We ran r²SCAN+rVV10 on monoclinic TlCa2PuCl8 (space group P2/m) and found that its VB1–VB2 splitting in the spin channel of the VBM is 0.19 eV and its magnitude of the VBM offset between spin channels is 0.98 eV. We ran r²SCAN+rVV10 on monoclinic C12H16CoN2O6 (space group C2/c) and found that its VB1–VB2 splitting in the spin channel of the VBM is 0.07 eV. When monoclinic AgSeS2O8 (space group C2/m) is calculated with r²SCAN+rVV10, the VB1–VB2 splitting in the spin channel of the VBM is 0.03 eV. We ran r²SCAN+U on triclinic Na7U5Si4O24 (space group P-1) and found that its VB1–VB2 splitting in the spin channel of the VBM is 0.00 eV and its magnitude of the VBM offset between spin channels is 0.89 eV. When monoclinic Co2Si(P2O7)2 (space group C2/c) is calculated with r²SCAN+U, the VB1–VB2 splitting in the spin channel of the VBM is 0.11 eV. We ran r²SCAN+rVV10 on Na2AgCdBr6 (space group P1) and found that its VB1–VB2 splitting in the spin channel of the VBM is 0.07 eV. We ran r²SCAN+rVV10 on monoclinic AcPuN2I (space group P21/m) and found that its VB1–VB2 splitting in the spin channel of the VBM is 0.11 eV. When trigonal LiGaPaBr6 (space group P-31c) is calculated with r²SCAN+rVV10, the VB1–VB2 splitting in the spin channel of the VBM is 0.00 eV and the magnitude of the VBM offset between spin channels is 1.04 eV. When KNiVO4·H2O (space group Pmn21) is calculated with r²SCAN+U, the VB1–VB2 splitting in the spin channel of the VBM is 0.15 eV. We ran DFT (r2SCAN) on tetragonal cupric oxide (CuO) (space group P42/mmc) and found that its VB1–VB2 splitting in the spin channel of the VBM is 0.30 eV. We ran r²SCAN+U on rhombohedral Li3Cr3GeO8 (space group R-3m) and found that its VB1–VB2 splitting in the spin channel of the VBM is 0.04 eV. We ran r²SCAN+U on AgCoF3 (space group P-1) and found that its VB1–VB2 splitting in the spin channel of the VBM is 0.06 eV and its magnitude of the VBM offset between spin channels is 0.22 eV. We ran r²SCAN+U+rVV10 on monoclinic Cs3CrBr6 (space group P21/c) and found that its VB1–VB2 splitting in the spin channel of the VBM is 0.00 eV. When monoclinic Ga2AlCrSe6 (space group C2/c) is calculated with DFT (r2SCAN), the VB1–VB2 splitting in the spin channel of the VBM is 0.00 eV. We ran DFT (r2SCAN) on monoclinic NaBa2Fe2N3 (space group C2/c) and found that its VB1–VB2 splitting in the spin channel of the VBM is 0.74 eV. We ran DFT (r2SCAN) on Rb2CmTe3O12 (space group C2/m) and found that its VB1–VB2 splitting in the spin channel of the VBM is 0.30 eV. We ran DFT (r2SCAN) on Sc2Cr4Ga3N3 (space group C2/c) and found that its VB1–VB2 splitting in the spin channel of the VBM is 0.20 eV. We ran r²SCAN+U+rVV10 on tetragonal Tl2WOCl5 (space group I4mm) and found that its VB1–VB2 splitting in the spin channel of the VBM is 0.66 eV. When CuSeO4 (space group P-1) is calculated with DFT (r2SCAN), the VB1–VB2 splitting in the spin channel of the VBM is 0.02 eV. When Gd2MoO6 (space group I-42m) is calculated with DFT (r2SCAN), the VB1–VB2 splitting in the spin channel of the VBM is 0.02 eV. We ran r²SCAN+U on triclinic Zn3Fe9(PO4)8 (space group P-1) and found that its VB1–VB2 splitting in the spin channel of the VBM is 0.00 eV and its magnitude of the VBM offset between spin channels is 0.01 eV. We ran r²SCAN+rVV10 on Na2YNpSe4 (space group P2/m) and found that its VB1–VB2 splitting in the spin channel of the VBM is 0.32 eV. When orthorhombic perovskite CaVO3 is calculated with r²SCAN+U, the VB1–VB2 splitting in the spin channel of the VBM is 0.00 eV. We ran r²SCAN+U on monoclinic CuCo11O16 (space group P2/m) and found that its VB1–VB2 splitting in the spin channel of the VBM is 0.05 eV.